Calculated properties

diffusion of the Co vacancy along the coincidence interface of B20 CoSi(001) with Ru(0001) (5:15 lattice match, 11.6° rotation, strains of 2.5% and -1.4% in Ru) was studied in RPBE (remark: the same calculation in r2SCAN missed its lab check; an idealized interface; not relaxed in its magnetic state; the interface was relaxed in a higher electronic state), where its energy of the defect at the boundary minus that of the same defect in bulk CoSi equals -0.64 eV.